Simulation summary

Crystal  System  Functional  Remark  Result
O interstitial near the m-HfO2(001)/a-SiO2 interface  5.1 Å into the monoclinic HfO2 from interface 2, bonded to 3 Hf + 1 O at charge +2, bonded to 3 Hf at charge -2, Fermi level at the VBM of monoclinic HfO2, against O2 molecules  r²SCAN  one site in one model; not converged with the cell's size; not checked against measurements  formation energy (q = +2) 0.87 eV
Ni(tmeda) adsorbed on Al-terminated Ni2Al3(10-11)  tmeda: tetramethylethylenediamine  rev-vdW-DF2  -  minimum bond length from adsorbed-species nickel to surface aluminum 2.38 Å; maximum Ni-N bond length within the adsorbate 2.20 Å; C–N bond length in the adsorbate 1.48 Å; C-C bond length of the adsorbed species 1.51 Å
amorphous Ga-Zn oxide (Ga:Zn = 1:2)  O atom (neighbours Zn at 1.91 Å (which has 4 O), Zn at 1.96 Å (5 O), Zn at 1.99 Å (5 O), Zn at 2.00 Å (5 O)), defect-free, quenched sample 3, 1 eV broadening, energy scale calibrated to ZnO's measured peak  r2SCAN with half a core hole  not checked against measurements; a learned potential made the glass  O K-edge absorption cross section at the 1st of 3 peaks 1.19 Mb; X-ray absorption cross-section σ at the 2nd of 3 O K-edge peaks 0.57 Mb; σ_peak (O K-edge XAS, peak 3 of 3) 0.66 Mb
bare amorphous InGaZnO4  one impact of a neutral 15 eV Ar atom, incident along the normal, aimed at a point 0.1 Å from the highest In atom, on a line that passes 1.69 Å from O at the top and 0.10 Å from In 1.2 Å below the top, slab at 0 K, depths below the host's highest atom, negative above it  r2SCAN molecular dynamics  one trajectory, not a mean; a learned potential made the glass  instantaneous slab kinetic energy (t = 54.1 fs) 6.25 eV; instantaneous slab kinetic energy (t = 66.8 fs) 6.18 eV; instantaneous slab kinetic energy (t = 79.3 fs) 6.15 eV; instantaneous slab kinetic energy (t = 122.3 fs) 4.28 eV; instantaneous slab kinetic energy (t = 206.3 fs) 4.11 eV